Calculated properties

r2SCAN+rVV10 predicts that Mg₂HgTe₃ [Imm2] has a total magnetic moment per atom of 0.00 μ_B/atom. r²SCAN predicts that the (100) facet of MgO₂ [Pa-3] has an ionization energy of 5.93 eV. r²SCAN predicts that TbCo4B [P6/mmm] has a shear modulus of 77 GPa and an elastic modulus (E) of 200 GPa. r²SCAN predicts that the (201) facet of Zn₃Sn₂O₇ [Cmc2₁] (remark: may be polar) has a specific surface energy of 1.54 J/m^2.